{"formula": "Ba2CaRuSe6", "sg": "I4/m", "case": "+1.2% biaxial strain in the (001) plane", "xc": "r²SCAN", "perpendicular strain ε⊥ along the (001) normal [%]": -0.577}
{"formula": "LaCu2AsP", "sg": "Fmm2", "xc": "r²SCAN", "atomic volume [Å3/atom]": 17.9}
{"formula": "CuAsN2", "sg": "I-42d", "xc": "PBEsol", "theoretical E_gap [eV]": 0.00}
{"formula": "Ba2GeSe4", "sg": "P2_1/m", "case": "under biaxial strain of +3% in the (100) plane, other dimensions fixed", "xc": "PET-OMAD-S (machine-learned potential)", "E_strain [meV/atom]": 10.54, "average in-plane normal stress (+ tensile, − compressive) [GPa]": 1.704}